First-principles data

DD-r2SCANH predicts that Si2O3S in Ima2 has an excess of the least direct gap over the band gap by DD-r2SCANH of 0.02 eV.

DD-r2SCANH gives alpha-LiAlSi2O6 an excess of the least direct gap over the band gap by DD-r2SCANH of 0.10 eV.

DD-r2SCANH with spin-orbit coupling gives ZnMoO4 (zinc molybdate) in P2/c an excess of the least direct gap over the band gap by DD-r2SCANH of 0.02 eV.

DD-r2SCANH with spin-orbit coupling predicts that (H3O)Br in R3m has an excess of the least direct gap over the band gap by DD-r2SCANH of 0.00 eV.

DD-r2SCANH with spin-orbit coupling predicts that CuTcO4 in I-4 has an excess of the least direct gap over the band gap by DD-r2SCANH of 0.00 eV.

DD-r2SCANH with spin-orbit coupling predicts that TlZnCl3 in P6_3/mmc has an excess of the least direct gap over the band gap by DD-r2SCANH of 0.00 eV.

DD-r2SCANH with spin-orbit coupling predicts that orthorhombic NaTaO3 in Pnma has an excess of the least direct gap over the band gap by DD-r2SCANH of 0.00 eV.

DD-r2SCANH gives LiSi2N3 in Cmc21 an excess of the least direct gap over the band gap by DD-r2SCANH of 0.50 eV.

DD-r2SCANH with spin-orbit coupling predicts that beta-Ga2O3 in C2/m has an excess of the least direct gap over the band gap by DD-r2SCANH of 0.01 eV.

DD-r2SCANH with spin-orbit coupling gives Y3ScO6 in R-3 an excess of the least direct gap over the band gap by DD-r2SCANH of 0.00 eV.

DD-r2SCANH with spin-orbit coupling gives Ca3Be4Zn2As6 in P-3m1 an excess of the least direct gap over the band gap by DD-r2SCANH of 0.98 eV.

DD-r2SCANH with spin-orbit coupling predicts that CsMgCl3 (cesium magnesium trichloride) in P6_3/mmc has an excess of the least direct gap over the band gap by DD-r2SCANH of 0.00 eV.

DD-r2SCANH with spin-orbit coupling gives defect chalcopyrite cadmium gallium selenide an excess of the least direct gap over the band gap by DD-r2SCANH of 0.00 eV.

DD-r2SCANH with spin-orbit coupling gives TlBF4 (thallium(I) tetrafluoroborate) in Pnma an excess of the least direct gap over the band gap by DD-r2SCANH of 0.05 eV.

DD-r2SCANH with spin-orbit coupling predicts that Ba(BrO3)2 (barium bromate) in Fdd2 has an excess of the least direct gap over the band gap by DD-r2SCANH of 0.16 eV.

DD-r2SCANH with spin-orbit coupling predicts that pyrochlore calcium pyroantimonate has an excess of the least direct gap over the band gap by DD-r2SCANH of 0.00 eV.

DD-r2SCANH predicts that ScOCl in R-3m has an excess of the least direct gap over the band gap by DD-r2SCANH of 0.85 eV.

DD-r2SCANH gives CaAl2O4 (monocalcium aluminate) in P2_1/m an excess of the least direct gap over the band gap by DD-r2SCANH of 0.02 eV.

DD-r2SCANH with spin-orbit coupling gives Cs6Pb2O5 in C2/m an excess of the least direct gap over the band gap by DD-r2SCANH of 0.02 eV.

DD-r2SCANH predicts that portlandite (slaked lime) has an excess of the least direct gap over the band gap by DD-r2SCANH of 0.00 eV.

DD-r2SCANH with spin-orbit coupling gives Cs3NaW2O8 in P-3m1 an excess of the least direct gap over the band gap by DD-r2SCANH of 0.09 eV.

DD-r2SCANH with spin-orbit coupling predicts that behierite (tantalum borate) has an excess of the least direct gap over the band gap by DD-r2SCANH of 0.04 eV.

DD-r2SCANH with spin-orbit coupling predicts that Hf2N2IBr in P2_1/m has an excess of the least direct gap over the band gap by DD-r2SCANH of 0.92 eV.

DD-r2SCANH with spin-orbit coupling gives CuGa5Se8 in P-42m an excess of the least direct gap over the band gap by DD-r2SCANH of 0.04 eV.

DD-r2SCANH gives V2Si2O9 in P-3m1 an excess of the least direct gap over the band gap by DD-r2SCANH of 0.04 eV.

DD-r2SCANH with spin-orbit coupling gives CsRbNiF6 in F-43m an excess of the least direct gap over the band gap by DD-r2SCANH of 0.08 eV.

DD-r2SCANH gives Ca3H2CO4 in C2 an excess of the least direct gap over the band gap by DD-r2SCANH of 0.00 eV.

DD-r2SCANH with spin-orbit coupling predicts that BeW2S7 in C2 has an excess of the least direct gap over the band gap by DD-r2SCANH of 0.17 eV.

DD-r2SCANH with spin-orbit coupling gives SrCaO2 in R-3m an excess of the least direct gap over the band gap by DD-r2SCANH of 0.25 eV.

DD-r2SCANH gives C5H3O4 in P2_1/c an excess of the least direct gap over the band gap by DD-r2SCANH of 0.00 eV.

DD-r2SCANH with spin-orbit coupling predicts that Na2PdF4 in P2_1/c has an excess of the least direct gap over the band gap by DD-r2SCANH of 0.15 eV.

DD-r2SCANH with spin-orbit coupling gives SbB3O6 in C2 an excess of the least direct gap over the band gap by DD-r2SCANH of 0.54 eV.